Simulation summary

Task: estimate the RPBE result for a lone Pb ad-atom on Pt(100) (remark: the same calculation in r2SCAN+rVV10 missed its lab check on barriers).
Answer: hopping diffusion barrier E_hop along the lowest-barrier direction 0.532 eV and E_exch, barrier for swapping with a top-layer atom 0.826 eV

Task: estimate the r2SCAN+rVV10 result for isolated Ti_ad on W(110) (biaxial tension, ε = 3%) (remark: not checked against measurements).
Answer: hopping diffusion barrier E_hop along the lowest-barrier direction 0.526 eV

Q: What does r2SCAN+rVV10 give for Fe adatom/4H-SiC(0001):H (one H on each outermost Si) (remark: this method missed its lab check on barriers; the search for paths was incomplete; a saddle lies slightly off the traced path)?
A: The hopping diffusion barrier E_hop along the lowest-barrier direction is 0.759 eV.

Task: estimate the r2SCAN+rVV10 result for a lone Zr ad-atom on Ru(10-10) (remark: this method missed its lab check on barriers; the slab's magnetism may be an artefact).
Answer: hopping diffusion barrier E_hop along the lowest-barrier direction 0.080 eV and hopping diffusion barrier along the second easiest direction 1.276 eV

Task: estimate the GGA-PBEsol result for a lone Al ad-atom on Mg(0001) (remark: the same calculation in r2SCAN+rVV10 missed its lab check on barriers).
Answer: hopping diffusion barrier E_hop along the lowest-barrier direction 0.016 eV and E_exch, barrier for swapping with a top-layer atom 0.493 eV

Task: estimate the HSE06//r2SCAN+rVV10 result for a single magnesium adatom on a bare InAs(110) surface (remark: the same calculation in r2SCAN+rVV10 missed its lab check on barriers; the adatom is metastable, as it's lower once it enters or rearranges the surface).
Answer: hopping diffusion barrier E_hop along the lowest-barrier direction 0.730 eV and hopping diffusion barrier along the second easiest direction 1.093 eV

Q: What does rev-vdW-DF2 give for an adsorbed Zr monomer on ML 1T-HfS2 (remark: the same calculation in r2SCAN+rVV10 missed its lab check on barriers)?
A: The hopping diffusion barrier E_hop along the lowest-barrier direction is 0.974 eV.

Task: estimate the r2SCAN+rVV10 result for a single Nb adatom on bare CoSi2(111), ending in a Si-Co-Si trilayer (remark: this method missed its lab check on barriers).
Answer: hopping diffusion barrier E_hop along the lowest-barrier direction 2.324 eV

Task: estimate the GGA-PBEsol result for a single Co adatom on Cu(111) with Ta in a quarter of its top layer (remark: not checked against measurements; the adatom is metastable, as it's lower once it enters or rearranges the surface; it may sink or react before it hops; functionals disagree on its spin; the added element's arrangement is assumed).
Answer: hopping diffusion barrier E_hop along the lowest-barrier direction 0.334 eV and E_exch, barrier for swapping with a top-layer atom 0.454 eV

Task: estimate the RPBE result for a single Ta adatom on Al(111) under 1.5% of biaxial compression (remark: not checked against measurements).
Answer: hopping diffusion barrier E_hop along the lowest-barrier direction 0.098 eV

Q: What does GGA-PBEsol give for an isolated Co adatom on one Ir layer pseudomorphic with Rh(111) (remark: not checked against measurements; the added element's arrangement is assumed)?
A: The hopping diffusion barrier E_hop along the lowest-barrier direction is 0.259 eV.

Q: What does r2SCAN+rVV10 give for one nitrogen atom adsorbed on the bare (0001) face of β-phase Si3N4 (remark: this method missed its lab check on barriers; the search for paths was incomplete; a lower site may have been missed; it may sink or react before it hops; the surface is metastable, as it has a lower form)?
A: The hopping diffusion barrier E_hop along the lowest-barrier direction is 2.168 eV.

Q: What does r2SCAN+rVV10 give for a lone P ad-atom on Fe(100) (remark: this method missed its lab check on barriers)?
A: The hopping diffusion barrier E_hop along the lowest-barrier direction is 1.602 eV.

Task: estimate the r2SCAN+rVV10 result for a single Cu adatom on bare C54-TiSi2(001) (remark: this method missed its lab check on barriers; the search for paths was incomplete; a lower site may have been missed; the adatom is metastable, as it's lower once it enters or rearranges the surface; it may sink or react before it hops; the thin slab distorts; the surface is metastable, as it has a lower form).
Answer: hopping diffusion barrier E_hop along the lowest-barrier direction 1.162 eV

Task: estimate the GGA-PBEsol result for isolated Ti_ad on Ag(111) (biaxial tension, ε = 1.5%) (remark: not checked against measurements).
Answer: hopping diffusion barrier E_hop along the lowest-barrier direction 0.028 eV

Q: What does r2SCAN+rVV10 give for an isolated Al adatom on strained Mo(110) (in-plane εxx = εyy = −3%) (remark: not checked against measurements)?
A: The hopping diffusion barrier E_hop along the lowest-barrier direction is 0.491 eV.

Q: What does r2SCAN+rVV10 give for a single Si adatom on Nb(100) (remark: this method missed its lab check on barriers)?
A: The hopping diffusion barrier E_hop along the lowest-barrier direction is 1.980 eV and the E_exch, barrier for swapping with a top-layer atom is 2.010 eV.

Task: estimate the RPBE result for an isolated Ag adatom on strained Ir(111) (in-plane εxx = εyy = −3%) (remark: not checked against measurements).
Answer: hopping diffusion barrier E_hop along the lowest-barrier direction 0.073 eV

Q: What does r2SCAN+rVV10 give for a single Ni adatom on Ti(0001) under 3% of biaxial tension (remark: not checked against measurements; the adatom is metastable, as it's lower once it enters or rearranges the surface)?
A: The hopping diffusion barrier E_hop along the lowest-barrier direction is 0.131 eV.

Q: What does r2SCAN+rVV10 give for a single V adatom on θ-TaN(0001), with a full layer of NH in the places of the next N (remark: this method missed its lab check on barriers; the program warned about an electronic state; the slab's magnetism may be an artefact; an idealized termination)?
A: The hopping diffusion barrier E_hop along the lowest-barrier direction is 1.454 eV.

Task: estimate the r2SCAN+rVV10 result for a single Ni adatom on monolayer WSe2 under 3% of biaxial tension (remark: this method missed its lab check on barriers; the adatom is metastable, as it's lower once it enters or rearranges the surface).
Answer: hopping diffusion barrier E_hop along the lowest-barrier direction 0.994 eV

Q: What does GGA-PBEsol give for a single Ru adatom on Ta(110) with Mn in a quarter of its top layer (remark: not checked against measurements; the clean slab's structure differs between functionals; the added element's arrangement is assumed)?
A: The hopping diffusion barrier E_hop along the lowest-barrier direction is 1.199 eV and the E_exch, barrier for swapping with a top-layer atom is 0.310 eV.

Q: What does r2SCAN+rVV10 give for a single Mg adatom on Hf(0001) (remark: this method missed its lab check on barriers; the slab's magnetism may be an artefact)?
A: The hopping diffusion barrier E_hop along the lowest-barrier direction is 0.150 eV.

Q: What does GGA-PBEsol give for a lone Cu ad-atom on Re(0001) (remark: the same calculation in r2SCAN+rVV10 missed its lab check on barriers)?
A: The hopping diffusion barrier E_hop along the lowest-barrier direction is 0.201 eV.

Task: estimate the r2SCAN+rVV10 result for an individual lead atom adsorbed on TiN(111) with a full oxygen adlayer continuing the nitrogen sublattice (remark: this method missed its lab check on barriers; an idealized termination).
Answer: hopping diffusion barrier E_hop along the lowest-barrier direction 0.286 eV

Task: estimate the r2SCAN+rVV10 result for a single platinum adatom on a bare RuO2(110) surface (remark: this method missed its lab check on barriers; the slab's magnetism may be an artefact).
Answer: hopping diffusion barrier E_hop along the lowest-barrier direction 0.721 eV and hopping diffusion barrier along the second easiest direction 0.954 eV

Task: estimate the GGA-PBEsol result for a single titanium adatom on a bare GaAs(110) surface (remark: the same calculation in r2SCAN+rVV10 missed its lab check on barriers; the adatom is metastable, as it's lower once it enters or rearranges the surface; it may sink or react before it hops; it lies within the top layers, so is no ordinary adatom; assumes that the spin changes freely along the path; functionals disagree on its spin).
Answer: hopping diffusion barrier E_hop along the lowest-barrier direction 0.889 eV and hopping diffusion barrier along the second easiest direction 1.263 eV

Q: What does RPBE give for a lone Ir ad-atom on Zr(0001) (remark: the same calculation in r2SCAN+rVV10 missed its lab check on barriers; the adatom is metastable, as it's lower once it enters or rearranges the surface; the program warned about an electronic state; the slab's magnetism may be an artefact)?
A: The hopping diffusion barrier E_hop along the lowest-barrier direction is 0.382 eV.

Task: estimate the RPBE result for an isolated Ni adatom on strained Au(111) (in-plane εxx = εyy = −1.5%) (remark: not checked against measurements).
Answer: hopping diffusion barrier E_hop along the lowest-barrier direction 0.098 eV

Q: What does GGA-PBEsol give for a single Na atom adsorbed on monolayer MoSe2 (remark: the same calculation in r2SCAN+rVV10 missed its lab check on barriers)?
A: The hopping diffusion barrier E_hop along the lowest-barrier direction is 0.071 eV.

Q: What does RPBE give for a single oxygen adatom on a bare RuAl(110) surface (remark: the same calculation in r2SCAN+rVV10 missed its lab check on barriers)?
A: The hopping diffusion barrier E_hop along the lowest-barrier direction is 0.614 eV.

Q: What does RPBE give for a lone Sb ad-atom on Os(0001) (remark: the same calculation in r2SCAN+rVV10 missed its lab check on barriers)?
A: The hopping diffusion barrier E_hop along the lowest-barrier direction is 0.197 eV.